DFT results

Q: What does DFT-r2SCAN give for the Al4PdLa(100) surface (space group #63) (outermost layer Al4PdLa, subsurface Al4PdLa)?
A: The surface energy is 1.22 J/m².

Q: What does DFT-r2SCAN give for the (110) surface of YPdGa2 (space group Cmcm) (ending in 2 Ga over Pd)?
A: The surface energy is 1.53 J/m².

Task: estimate the DFT-r2SCAN result for the Au2BaP4(001) surface (space group #70) (outermost layer half a layer of Ba, subsurface 2 P).
Answer: surface energy 0.45 J/m²

Q: What does DFT-r2SCAN give for the IrNb(001) surface (space group #51) (outermost layer Nb, subsurface 2 Ir)?
A: The surface energy is 2.47 J/m².

Q: What does DFT-r2SCAN give for the epsilon-InAu3(010) surface (outermost layer half a layer of Au, subsurface AuIn)?
A: The surface energy is 0.72 J/m².

Q: What does DFT-r2SCAN give for the (11-1) surface of LaCuTeS (space group P21/c) (ending in Te over Cu)?
A: The surface energy is 0.49 J/m².

Q: What does DFT-r2SCAN give for the PdAsSe(100) surface (space group #198) (outermost layer AsSe, subsurface Pd)?
A: The surface energy is 0.48 J/m².

Q: What does DFT-r2SCAN give for the weberite-type NbLa3O7(010) surface (space group #62) (outermost layer La, subsurface 2 O)?
A: The surface energy is 1.42 J/m².

Task: estimate the DFT-r2SCAN result for the Zr3N(100) surface (space group #67) (outermost layer Zr3N, subsurface Zr3N).
Answer: surface energy 1.65 J/m²

Task: estimate the DFT-r2SCAN result for the NiZr5Sb3(10-10) surface (space group #193) (outermost layer Sb, subsurface Zr).
Answer: surface energy 1.16 J/m²

Q: What does r²SCAN+rVV10 give for the Pb6Se5(010) surface (space group #12) (outermost layer half a layer of Pb2Se, subsurface 2 Pb)?
A: The surface energy is 0.37 J/m².

Task: estimate the DFT-r2SCAN result for the MoEuO4F(100) surface (space group #14) (outermost layer O, subsurface half a layer of O, Mo, O and O).
Answer: surface energy 0.52 J/m²

Q: What does DFT-r2SCAN give for the (101) surface of scheelite-type AgTcO4 (space group I41/a) (ending in Ag over O)?
A: The surface energy is 0.27 J/m².

Task: estimate the r²SCAN+rVV10 result for the (010) surface of K3AsS4 (space group Pnma) (ending in K over S).
Answer: surface energy 0.32 J/m²

Task: estimate the DFT-r2SCAN result for the Fe2MgCu3O8(11-20) surface (space group #166) (outermost layer half a layer of Cu2O4, subsurface CuMgFe2O4).
Answer: surface energy 1.37 J/m²

Task: estimate the DFT-r2SCAN result for the CuHPO4(10-11) surface (space group #148) (outermost layer Cu, subsurface HO4).
Answer: surface energy 0.52 J/m²

Task: estimate the r²SCAN+rVV10 result for the (111) surface of La3AlO (space group Pm-3m) (ending in half a plane of O over La3Al).
Answer: surface energy 1.22 J/m²

Q: What does DFT-r2SCAN give for the AlZn3Pt4(114) surface (space group #139) (outermost layer AlZn3Pt4, subsurface AlZn3Pt4)?
A: The surface energy is 1.40 J/m².

Task: estimate the DFT-r2SCAN result for the Zr2ScN3(0001) surface (space group #164) (outermost layer half a layer of Sc, subsurface N).
Answer: surface energy 2.84 J/m²

Task: estimate the r²SCAN+rVV10 result for the (100) surface of Mg2CdZn2Se5 (space group Imm2) (ending in Mg2CdZn2Se5 over Mg2CdZn2Se5).
Answer: surface energy 0.56 J/m²

Task: estimate the DFT-r2SCAN result for the Mn3B(021) surface (space group #63) (outermost layer Mn, subsurface MnB).
Answer: surface energy 2.32 J/m²

Task: estimate the r²SCAN+rVV10 result for the ordered InTe0.75Se0.25(121) surface (space group #13) (outermost layer In4Te3Se, subsurface In4Te3Se).
Answer: surface energy 0.39 J/m²

Task: estimate the DFT-r2SCAN result for the In2Sc6O(111) surface (space group #225) (outermost layer half a layer of O, subsurface Sc3In).
Answer: surface energy 1.10 J/m²

Task: estimate the r²SCAN+rVV10 result for the CuTlSe(001) surface (space group #129) (outermost layer Tl, subsurface Se).
Answer: surface energy 0.23 J/m²

Task: estimate the DFT-r2SCAN result for the GaCo5Mn4(101) surface (space group #123) (outermost layer MnCo, subsurface MnCo and CoGa).
Answer: surface energy 2.17 J/m²

Task: estimate the r²SCAN+rVV10 result for the LaSrO(001) surface (space group #12) (outermost layer LaO, subsurface Sr, Sr, LaO and LaO).
Answer: surface energy 0.60 J/m²

Task: estimate the DFT-r2SCAN result for the ZnAuCaSi2(112) surface (space group #119) (outermost layer Si, subsurface CaAuZn).
Answer: surface energy 0.96 J/m²

Task: estimate the DFT-r2SCAN result for the double perovskite MoFeSr2O6(101) surface (space group #87) (outermost layer half a layer of Fe, subsurface O).
Answer: surface energy 1.11 J/m²

Task: estimate the r²SCAN+U result for the NbMnF6(110) surface (space group #2) (outermost layer F, subsurface 2 F).
Answer: surface energy 0.25 J/m²

Task: estimate the DFT-r2SCAN result for the α-MnSe(210) surface (outermost layer MnSe, subsurface MnSe).
Answer: surface energy 0.54 J/m²

Task: estimate the DFT-r2SCAN result for the Zn2OSe(101) surface (space group #122) (outermost layer half a layer of Zn, subsurface Se).
Answer: surface energy 0.66 J/m²

Task: estimate the DFT-r2SCAN result for the (110) surface of L12 TiAl3 (space group Pm-3m) (ending in half a plane of TiAl over 2 Al).
Answer: surface energy 1.44 J/m²